DFT results

Crystal	Space group	System	Functional	Remark	Isotropic ²⁹Si hyperfine coupling a [MHz]	Axial ²⁹Si hyperfine coupling b (A∥ = a + 2b) [MHz]
4H-SiC	P63mc	As on Si's site next to Be on Si's site, 4H polytype, charge 0, spin 1/2, on the hexagonal site of Si and the quasi-cubic site of Si, about C1 symmetry, nucleus: Si with 4 C at 1.86 to 1.90 Å, 1.86 Å from the atom with the most spin, the 3rd highest in isotropic coupling's size of 3 such	DFT-HSE06	the isotropic part lacks core polarization	25.2	0.56
diamond cubic Si	-	complex formed by a substitutional Te impurity and a substitutional Te impurity (Te_Si–Te_Si), charge +1, spin 1/2, about C3v symmetry, nucleus: Si with 4 Si at 2.36 Å, 4.48 Å from the atom with the most spin, mean of 3 alike	DFT-HSE06	probably depends on the cell's size; the isotropic part lacks core polarization	-18.9	0.11
beta-Si3N4	P63/m	Al on Si's site next to Ti on Si's site, charge 0, spin 1/2, about C1 symmetry, nucleus: Si with 4 N at 1.73 to 1.74 Å, 3.34 Å from the atom with the most spin	DD-PBE0 on HSE06 geometries	the isotropic part lacks core polarization	5.23	-0.52
quartz (SiO2)	P3221	complex formed by substitutional S on the O site and a vacant O site (S_O–Vac_O), charge -1, spin 1/2, about C1 symmetry, nucleus: Si with 2 O at 1.66 to 1.69 Å, 1 S at 2.15 Å and 1 Si at 2.37 Å, with the most spin	DD-PBE0 on HSE06 geometries	a lower, rearranged state exists; the isotropic part lacks core polarization	-600	-27.6